Task: estimate the DD-r2SCAN result for a Ga–vacancy defect pair (Ga_As–V_As) in ZB GaAs (most stable geometry for each charge state).
Answer: relaxation volume in charge state +1 with the Fermi level at the valence band maximum 22.0 Å³, relaxation volume in charge state +1 with the Fermi level at the conduction band minimum 40.3 Å³, minimum dE_f/dε over defect orientations for biaxial tensile strain in the (001) plane, q = +1, E_F at the VBM -139 meV/%, max. slope of formation energy vs. (001) biaxial tensile strain across orientational variants of the defect, q = +1, E_F = VBM -75 meV/%, strain derivative of the defect formation energy for uniaxial stress along [110] (tensile strain positive), charge state +1, E_F at the VBM, minimum over defect orientations -72 meV/% and formation energy change per unit tensile strain under [110] uniaxial stress, highest value over orientations, q = +1, E_F at the valence band maximum -10 meV/%

Q: What does DD-r2SCAN give for a N–N defect pair (N_C–Nᵢ) in 4H-SiC (#186) (most stable geometry for each charge state) (remark: the pair may not be bound; not checked against measurements)?
A: The relaxation volume in charge state +2 with the Fermi level at the valence band maximum is 7.5 Å³, the relaxation volume in charge state +2 with the Fermi level at the conduction band minimum is 8.4 Å³, the ∂E^f/∂ε_biax, (001) plane, tensile ε > 0, q = +2, E_F = VBM is -266 meV/%, the strain derivative of the defect formation energy for uniaxial stress along [100] (tensile strain positive), charge state +2, E_F at the VBM, minimum over defect orientations is -147 meV/% and the formation energy change per unit tensile strain under [100] uniaxial stress, highest value over orientations, q = +2, E_F at the valence band maximum is -24 meV/%.

Task: estimate the DD-r2SCAN result for a Ta–vacancy defect pair (Ta_Zr–V_O) in monoclinic ZrO₂ (#14) (most stable geometry for each charge state) (remark: not checked against measurements).
Answer: relaxation volume in charge state -1 with the Fermi level at the valence band maximum -3.8 Å³, relaxation volume in charge state -1 with the Fermi level at the conduction band minimum -4.1 Å³, ∂E^f/∂ε_biax, (001) plane, tensile ε > 0, q = -1, E_F = VBM -25 meV/% and ∂E_form/∂ε for [100] uniaxial loading with free lateral relaxation, tensile strain positive, charge -1, Fermi energy at the VBM -16 meV/%

Task: estimate the r2SCAN result for a Mg–vacancy defect pair (Mg_Al–V_O) in rhombohedral LaAlO₃ (most stable geometry for each charge state) (remark: rough, as the host's stress is far from linear; not checked against measurements).
Answer: relaxation volume in charge state +1 with the Fermi level at the valence band maximum 4.7 Å³, relaxation volume in charge state +1 with the Fermi level at the conduction band minimum 3.7 Å³, ∂E^f/∂ε_biax, (001) plane, tensile ε > 0, q = +1, E_F = VBM -82 meV/%, strain derivative of the defect formation energy for uniaxial stress along [100] (tensile strain positive), charge state +1, E_F at the VBM, minimum over defect orientations -26 meV/% and formation energy change per unit tensile strain under [100] uniaxial stress, highest value over orientations, q = +1, E_F at the valence band maximum -13 meV/%